First-principles data

W2Mo2S5Se3 (P3m1), neutral V_W (site 1 of 2), supercell of 36 atoms
functional: r2SCAN+rVV10
remark: doubtful: the moment doesn't fit the electron count, so bands are partly filled on this k-mesh
total magnetic moment per cell: 0.922 μ_B
maximum local spin moment: 0.104 μ_B

ZrTi3O8 (C222), Br substituting for O (site 2 of 3), 1 in 24
functional: PBE
remark: doubtful
total magnetic moment per cell: 0.476 μ_B
maximum local spin moment: 0.104 μ_B

Zr3Ge3N8 (R3), C_N (next to 3 Ge), substituted fraction x = 1/16
functional: PBE
total magnetic moment per cell: 1 μ_B
maximum local spin moment: 0.504 μ_B

Si2CO2, Ga_Si in a sheet, substituted fraction x = 1/8
functional: PBE+D3(BJ)
remark: doubtful
total magnetic moment per cell: 0.286 μ_B
maximum local spin moment: 0.055 μ_B

MgZnO2 (P3m1), La_Mg (site 2 of 2), doped with 25% lanthanum
functional: PBEsol
remark: doubtful
total magnetic moment per cell: 0.470 μ_B
maximum local spin moment: 0.187 μ_B

ZrTiS4 (P-3m1), Nb_Zr, substituted fraction x = 1/4
functional: rVV10
remark: doubtful
total magnetic moment per cell: 0.115 μ_B
maximum local spin moment: 0.039 μ_B

MnBi2Te4 (R-3m), Cu_Mn, substituted fraction x = 1/4
functional: vdW-DF
remark: doubtful: the moment doesn't fit the electron count, so bands are partly filled on this k-mesh
total magnetic moment per cell: 14.21 μ_B
maximum local spin moment: 4.204 μ_B

alpha-quartz germania, N_O, substituted fraction x = 1/18
functional: PBE
total magnetic moment per cell: 1 μ_B
maximum local spin moment: 0.306 μ_B

Li5VP2O9 (I4/mcm), neutral Li_P, supercell of 34 atoms
functional: PBE
total magnetic moment per cell: 2 μ_B
maximum local spin moment: 0.680 μ_B

WMoSe4 (Pmmn), neutral W vacancy, 24-atom cell
functional: vdW-DF2
total magnetic moment per cell: 0.001 μ_B
maximum local spin moment: 0.000 μ_B

HfWO5 (Pmma), neutral O_i, supercell of 28 atoms
functional: PBEsol
remark: doubtful
total magnetic moment per cell: 0.167 μ_B
maximum local spin moment: 0.086 μ_B

AlBN2 (P3m1), neutral V_N (next to 1 B), supercell of 36 atoms
functional: LDA
total magnetic moment per cell: 1 μ_B
maximum local spin moment: 0.231 μ_B

MgSnO2 (Pm), In_Mg (site 2 of 3), substituted fraction x = 1/6
functional: optB86b-vdW
total magnetic moment per cell: 0.935 μ_B
maximum local spin moment: 0.198 μ_B

polar orthorhombic zirconium dioxide, neutral V_Zr, supercell of 24 atoms
functional: r2SCAN
total magnetic moment per cell: 4 μ_B
maximum local spin moment: 0.879 μ_B

Zr2N2S (P63/mmc), As_S, doped with 25% arsenic
functional: PBE
remark: doubtful
total magnetic moment per cell: 0.102 μ_B
maximum local spin moment: 0.051 μ_B

AlHf2VO8 (I-4), neutral v_Hf (site 1 of 2), supercell of 24 atoms
functional: PBE
total magnetic moment per cell: 4 μ_B
maximum local spin moment: 0.592 μ_B